Task: estimate the r²SCAN result for rhombohedral Ca4NiO6 [R-3c, rhombohedral].
Answer: bulk modulus B0 125 GPa